rev-vdW-DF2//r2SCAN+rVV10 gives the reaction [C4H9O3P]H* + Hf(MeCp)2Me(OMe) → [C4H9O3P]Hf(MeCp)2(OMe)* + CH4 (Hf(MeCp)2Me(OMe) = methoxo(methyl)bis(methylcyclopentadienyl)hafnium) at a full inhibitor layer of butylphosphonic acid (bound by BuPO3H2 + OH* → PC4H10O3* + H2O; 3.3 per nm²), less one molecule per cell, on amorphous HfO2 film surface with an areal OH density of 6.7/nm² (1.19 nm² cell) (remark: not checked against measurements; an unconfirmed saddle; one patch of a glass that a learned potential made) an ETS − E(separated reactants) of 0.02 eV and an activation energy from the adsorbed state of 1.06 eV.
r2SCAN-D4//ωB97X-D3(BJ) gives the gas-phase dissociative electron attachment e⁻ + GeMe3(acac) → GeMe3 + acac⁻ (acac: acetylacetonato) (remark: not checked against measurements) a reaction threshold energy from thermochemistry at 0 K of 0.46 eV.
HSE06+rVV10 on r2SCAN+rVV10 geometries gives single V atom on freestanding pristine monolayer 1T-HfSe2 (remark: not checked against measurements) an activation energy for penetration of the sheet from the site where it lands of 2.38 eV.
r2SCAN meta-GGA gives a substitutional Pd impurity at the Al site (Pd_Al) in NiAl (Pm-3m) a partial charge on palladium from Bader analysis of -0.84 e, a Pd magnetic moment of 0.0 Bohr magnetons, an Ω_rel of 2.2 Å³, a minimum Pd-Ni distance of 2.60 Å and a minimum Pd-Al distance of 2.78 Å.
HSE06 on r2SCAN geometries gives an O atom (bonded to 4 In; 3.40 Å from the defect) at interstitial H (charge -1; as a hydroxyl; nearest metals In at 2.6 Å, In at 2.6 Å, In at 2.8 Å, In at 2.9 Å and In at 3.0 Å) in amorphous In2O3 (remark: such values missed their lab check; a learned potential made the glass; it may ionize in a larger cell; metals trap two of the electrons, and in HSE06 such forms are almost never as stable as charge +1; includes a lasting rearrangement of the glass) a ¹⁷O C_Q of 2.81 MHz.
r2SCAN with HSE06 band edges + a polaron self-interaction correction gives a substitutional Ca impurity at the In site (Ca_In) in InAl7N8 (Cm) (an ordered alloy) (remark: such peaks were too low in GaN; this method missed its lab check on levels) a vertical emission energy for radiative electron capture by the 0 state of 2.32 eV.
HSE06 on r2SCAN geometries gives an O atom (bonded to 2 In and 1 Zn at 1.97 to 2.15 Å) in amorphous InGaZnO4 with a low mass density of 4.75 g cm⁻³ (defect-free, quenched sample 3) (remark: such values missed their lab check; a learned potential made the glass) a ¹⁷O C_Q of 6.71 MHz.
r2SCAN+rVV10 gives Pca2₁ ZrO2 with 3.12% Mg on cation sites, compensated by vacancies on 1.56% of O sites ((111) film at 0% biaxial strain, one quasi-random Zr31MgO63 cell, uniform polarization reversal with the polar and spacer layers swapping roles) a mean anion displacement relative to the cations of 0.546 Å and an effective anion charge averaged over the switching path of -1.97 e.
r2SCAN+rVV10 predicts that Cu/c-TaN(100) (single adatom, clean distorted surface) (unreacted with the surface) (remark: this method missed its lab check; the slab's magnetism may be an artefact; a soft, vacancy-free slab, unlike the real crystal) has a single-atom adsorption strength relative to the gas-phase atom (higher = more strongly bound) of 2.39 eV.
r2SCAN+rVV10 gives SrZrO3 with the perovskite structure ((001) film at +2% biaxial strain, space group Pnma) (remark: not checked against measurements) a Zr-site ECoN of 6, a maximum deviation of zirconium from its ideal crystallographic position of 0.00 Å and a maximum deviation of oxygen from its ideal crystallographic position of 0.48 Å.
RPBE on r2SCAN geometries predicts that Mo on Ti's site at the I2 stacking fault on (0001) in Ti (P63/mmc) (remark: not checked against measurements; a lower structure may be missing) has a ΔE_seg (site adjacent to the fault plane, nearest position, negative = segregation favored) of -0.200 eV.
r2SCAN-D4//ωB97X-D3(BJ) gives the gas-phase dissociative ionization e⁻ + AlCl(NMe3) → AlCl⁺ + NMe3 + 2 e⁻ (remark: not checked against measurements) a reaction threshold energy from thermochemistry at 0 K of 9.64 eV.